| formula | space group | system | method | remark | result |
|---|---|---|---|---|---|
| Ca5Cu2Cd | I4/mcm | r2SCAN structure | PBEsol + Boltzmann transport with a constant relaxation time | the same calculation in r2SCAN missed its lab check on Hall coefficients for a constant mean free path; a component's sign depends on the scattering that is assumed | ordinary Hall coefficient R_0 at 295 K in a weak field parallel to a (negative for electron-like carriers) -3.62 ×10⁻¹⁰ m³/C; weak-field ordinary Hall constant at 295 K for a c-axis field (positive if hole-like) -2.48 ×10⁻¹⁰ m³/C; orientation-averaged normal Hall coefficient at 295 K (low field, negative for n-type conduction) -3.25 ×10⁻¹⁰ m³/C |
| ScNiB4 | Pbam | r2SCAN structure, axes c < a < b | LAK + Boltzmann transport with a constant relaxation time | the same calculation in r2SCAN missed its lab check on Hall coefficients for a constant mean free path; the mean Hall coefficient's sign depends on the scattering that is assumed; so anisotropic that a polycrystal's value can lie far from the mean | ordinary Hall coefficient R_0 at 295 K in a weak field parallel to a (negative for electron-like carriers) 0.290 ×10⁻¹⁰ m³/C; weak-field ordinary Hall coefficient at 295 K with the magnetic field along the b axis -0.335 ×10⁻¹⁰ m³/C; weak-field ordinary Hall constant at 295 K for a c-axis field (positive if hole-like) 5.54 ×10⁻¹⁰ m³/C; orientation-averaged normal Hall coefficient at 295 K (low field, negative for n-type conduction) 1.83 ×10⁻¹⁰ m³/C |
| LiGe | I41/a | r2SCAN structure | LAK + Boltzmann transport with a constant relaxation time | the same calculation in r2SCAN missed its lab check on Hall coefficients for a constant mean free path; its Fermi surface is small, so slight doping could change this greatly; a component's sign depends on the scattering that is assumed | ordinary Hall coefficient R_0 at 295 K in a weak field parallel to a (negative for electron-like carriers) -158 ×10⁻¹⁰ m³/C; weak-field ordinary Hall constant at 295 K for a c-axis field (positive if hole-like) 71.2 ×10⁻¹⁰ m³/C; orientation-averaged normal Hall coefficient at 295 K (low field, negative for n-type conduction) -81.9 ×10⁻¹⁰ m³/C |
| TaRhGe | Pnma | r2SCAN structure, axes b < a < c | HSE06 + Boltzmann transport with a constant mean free path | the same calculation in r2SCAN missed its lab check; the mean Hall coefficient's sign depends on the scattering that is assumed | ordinary Hall coefficient R_0 at 295 K in a weak field parallel to a (negative for electron-like carriers) 21.9 ×10⁻¹⁰ m³/C; weak-field ordinary Hall coefficient at 295 K with the magnetic field along the b axis 29.7 ×10⁻¹⁰ m³/C; weak-field ordinary Hall constant at 295 K for a c-axis field (positive if hole-like) -3.07 ×10⁻¹⁰ m³/C; orientation-averaged normal Hall coefficient at 295 K (low field, negative for n-type conduction) 16.2 ×10⁻¹⁰ m³/C |